First-principles data

Task: estimate the DFT (r2SCAN) result for LiLaSiO4 (I-4).
Answer: volume 12.4 Å³/atom

Q: What does r2SCAN+rVV10 give for tetraboron carbide (No. 166)?
A: The energy of formation is 1.12 eV/atom.
In experiments on B4C (rhombohedral, R-3m), the formation enthalpy is -72 kJ/mol (298 K).

Q: What does DFT (PBE) give for Pb3O2(TeO3) (No. 36)?
A: The volume is 20.3 Å³/atom.

Task: estimate the hybrid DFT (HSE06) result for NaUN2 (No. 166).
Answer: computed least direct gap 2.58 eV and density 8.01 g/cm³

Q: What does DFT (r2SCAN) give for Sr2SiO4 (P-3m1)?
A: The net moment is 0.00 μB/atom.

Q: What does DFT (PBE) give for Mg2AgAlGe2 (P-4m2)?
A: The energy of formation is -0.09 eV/atom.

Q: What does DFT (PBE) give for HfPH (P63/mmc)?
A: The volume is 12.7 Å³/atom.

Task: estimate the r2SCAN+D4 result for Ge2P2S6 (No. 14).
Answer: net moment 0.00 μB/atom

Q: What does DFT (r2SCAN) give for lithium aluminum disulfide (No. 26)?
A: The computed band gap is 3.86 eV.

Task: estimate the LDA against the same mixture result for KNiBr3 (No. 194) (compare: mixture).
Answer: energy in LDA above the mixture of its competing phases 23 meV per atom

Q: What does r2SCAN+rVV10 give for Te2S7 (No. 5)?
A: The density is 3.30 g/cm³, the energy above competing phases is 38 meV/atom and the cohesive energy is 2.91 eV/atom.

Q: What does r2SCAN+rVV10 give for Cu3InSnSe5 (No. 1)?
A: The volume is 23.5 Å³/atom.

Task: estimate the r2SCAN+U result for KBa2CoO4 (C2/c).
Answer: density 4.86 g/cm³ and energy above competing phases 44 meV/atom

Task: estimate the DFT (r2SCAN) result for Sr2ScOsO6 (No. 87).
Answer: volume 12.8 Å³/atom

Q: What does r2SCAN+rVV10 give for ZrIBr (R3m)?
A: The net moment is 0.00 μB/atom.

Q: What does DFT-LDA give for Cs4Al3F13 (No. 123)?
A: The energy of formation is -3.54 eV/atom.

Q: What does r2SCAN+rVV10 give for Al3O4Cl (No. 148)?
A: The volume is 17.0 Å³/atom.

Task: estimate the DFT (r2SCAN) result for Co5O9 (Immm).
Answer: largest atomic moment 0.68 μB, magnetisation 0.36 T, size of the spin polarisation at Fermi level 38 % and lead of parallel spins over the best other order 16 meV per magnetic atom

Task: estimate the DFT (r2SCAN) result for VRuAs (No. 129).
Answer: largest atomic moment 1.64 μB, magnetisation 0.00 T, size of the spin polarisation at Fermi level 0.0 % and lead of parallel spins over the best other order -87.4 meV per magnetic atom

Q: What does DFT (r2SCAN) give for YbAgSb (No. 186)?
A: The bulk modulus is 61 GPa.

Q: What does DFT (PBE) give for CaLaIr7 (No. 166)?
A: The energy of formation is -0.34 eV/atom.

Task: estimate the DFT (r2SCAN) result for MnNi4In (No. 216).
Answer: density 8.80 g/cm³, cohesive energy 4.17 eV/atom and states at Fermi level 0.603 per eV per atom

Q: What does DFT (r2SCAN) give for Ta2Si (I4/mcm)?
A: The density is 13.49 g/cm³, the energy above competing phases is -4 meV/atom, the cohesive energy is 7.47 eV/atom and the states at Fermi level is 0.47 per eV per atom.
Experimentally, Ta2Si (I4/mcm) has a density of 13.54 g/cm³ (X-ray).

Q: What does HSE06 with spin-orbit coupling give for Ag2ZnSnS4 (I-4)?
A: The computed band gap is 1.63 eV.